{"compound": "Zr in place of one Mo atom 5.2 Å below the Mo(111) surface", "method": "rev-vdW-DF2", "remark": "this method missed its lab check on pure metals", "reaction energy ΔE for host + Zr(s) → Zr-substituted host + Mo(s) [eV]": 0.06}
{"compound": "Cl elimination from adsorbed MoCl₄ to adsorbed MoCl₃ on Si-terminated Mo₃Si(110) already carrying 7.4 Cl/nm²", "system": "slab cell with a surface area of 1.35 nm²", "method": "r²SCAN+rVV10//rev-vdW-DF2", "remark": "the same calculation in rev-vdW-DF2 missed its lab check on clean surfaces' barriers; the layer rearranges into a higher form than its reference, and a lower one may exist; any barrier to entering the layer is left out", "transition-state energy referenced to the vapor-phase reactant [eV]": -0.08}
{"compound": "a shorted capacitor of tetragonal (P4mm) BaTiO3 (001) between Pt(001) electrodes", "system": "17 cation planes thick, ending in TiO2, fcc Pt strained to fit the film, abrupt single-domain model, with Nb in place of all the outermost cations at its top interface, polarized toward the top interface, at the interface that the polarization points away from", "method": "r²SCAN+rVV10", "remark": "not checked against measurements", "interface distance d from the film's terminal cations to the electrode's first atomic layer [Å]": 2.17, "buckling of the first electrode layer [Å]": 0.02, "QTAIM charge per unit area on the closer half of the electrode [e/nm²]": 0.48, "mean Bader charge q_Bader of the film's outermost O [e]": -1.14, "maximum vertical offset Δz of the film's O from its outermost cations (positive toward the electrode) [Å]": 0.06}
{"compound": "B1 MgO", "system": "rhodium atom occupying a magnesium lattice site (Rh(Mg)), N↑ − N↓ equivalent to 1 μB at q = +2 and 0 μB at q = +1", "method": "DFT-HSE06", "remark": "such values missed their lab check", "Franck–Condon energy EFC in final charge state +2, from the ground-state geometry of initial charge state +1 [eV]": 1.01, "mean number of phonons emitted (Huang–Rhys factor) on relaxing in charge state +2 from the charge +1 geometry": 13, "effective phonon frequency ħΩ for charge state +2 in the +2/+1 configuration coordinate diagram [meV]": 74, "Franck–Condon energy EFC in final charge state +1, from the ground-state geometry of initial charge state +2 [eV]": 1.06, "mean number of phonons emitted (Huang–Rhys factor) on relaxing in charge state +1 from the charge +2 geometry": 13, "effective phonon frequency ħΩ for charge state +1 in the +2/+1 configuration coordinate diagram [meV]": 74}
{"compound": "α-Al₂O₃", "space_group": "#167", "system": "chlorine atom occupying an oxygen lattice site complexed with a hafnium atom occupying an aluminum lattice site (Cl(O)–Hf(Al)), charge +1, spin 1/2, about C1 symmetry, nucleus: O with 3 Al at 1.85 to 2.05 Å and 1 Hf at 2.18 Å, 2.18 Å from the atom with the most spin", "method": "r²SCAN on HSE06 geometries", "remark": "in a test radical the isotropic part was over 25% off the all-electron value", "isotropic hyperfine interaction with the oxygen-17 nucleus [MHz]": -8.91, "axial component of the ¹⁷O hyperfine tensor, (A∥ − A_iso)/2 [MHz]": -3.97}
{"compound": "baddeleyite-type HfO₂", "system": "lutetium atom occupying a hafnium lattice site complexed with a titanium atom occupying a hafnium lattice site (Lu(Hf)–Ti(Hf)), charge 0, spin 1/2, about C1 symmetry, nucleus: O with 3 Hf at 2.04 to 2.15 Å, 2.74 Å from the atom with the most spin", "method": "r²SCAN on HSE06 geometries", "¹⁷O quadrupolar coupling constant CQ [MHz]": 0.90, "Voronoi spin population of the atom [electrons]": 0.051}
{"compound": "hexagonal La₂O₃", "space_group": "#164", "system": "fluorine atom occupying an oxygen lattice site complexed with a vacant lanthanum site (F(O)–Va(La)), charge -3, spin 1/2, on the O site with 4 La at a mean 2.39 Å, about Cs symmetry, nucleus: La with 7 O at 2.35 to 2.80 Å, 3.76 Å from the atom with the most spin, mean of 2 alike", "method": "r²SCAN on HSE06 geometries", "remark": "hardly checked against measurements for such a metal; the orbital term is left out, and may be large; the isotropic part lacks core polarization", "isotropic HFCC for lanthanum-139 [MHz]": -8.63, "b(¹³⁹La) (A∥ = a_iso + 2b) [MHz]": 3.45}
{"compound": "interstitial H in amorphous In-Mg-Zn oxide (In:Mg:Zn = 3:1:2)", "system": "charge +1, as a hydroxyl whose O is bonded to In at 2.14 Å, Mg at 2.15 Å, In at 2.22 Å, with the next O 2.29 Å from H", "method": "DFT-r2SCAN", "remark": "a learned potential made the glass; this method's wavenumbers just missed their lab check", "harmonic O–H stretch wavenumber [cm⁻¹]": 3702, "O-H bond length [Å]": 0.968, "Bader net charge on hydrogen [e]": 0.55}
{"compound": "O-transfer step from adsorbed CCCHO to the Rh(100) surface, CCCHO* → CHCC* + O*", "method": "non-spin-polarized r²SCAN+rVV10//rev-vdW-DF2 in VASP", "remark": "the same calculation in rev-vdW-DF2 missed its lab check; these minima needn't be the lowest", "forward Eb with the local minimum just ahead of the TS on the path as initial state [eV]": 1.377, "reverse reaction barrier, Eb,rev, from the minimum reached by downhill relaxation from the TS to the product side [eV]": 0.879}
{"compound": "the reaction HCOOH* → HCO* + OH* on Ir(111) precovered with 2.9 PF3 per nm²", "system": "1.03 nm² cell", "method": "harmonic transition-state theory on rev-vdW-DF2", "remark": "this method missed its lab check on clean surfaces' barriers; any barrier to entering the layer is left out", "log₁₀ of the reaction probability per gas-surface collision at 300 °C, without blocking by the layer": -2.3}
{"compound": "wurtzite GaN", "system": "lithium atom occupying a gallium lattice site complexed with fluorine at an interstitial site (Li(Ga)–Fᵢ), N↑ − N↓ equivalent to 1 μB at q = 0 and 0 μB at q = -1", "method": "DFT-r2SCAN", "remark": "the same atoms are lower as another defect; this method missed its lab check", "(-1/0) CTL above the VBM [eV]": 0.54, "(-1/0) CTL below the CBM [eV]": 1.83}
{"compound": "bare Au(111)", "system": "ordered monolayer of the carboxylic acid C12H24O2 (R-COOH → RCOO* + ½ H2, R = undecyl), 3.92 molecules per nm², 2 per cell", "method": "BEEF-vdW on rev-vdW-DF2 geometries", "remark": "this kind of calculation missed its lab check; such changes were mostly too negative; without the herringbone reconstruction", "ΔWF upon coating [eV]": -0.44}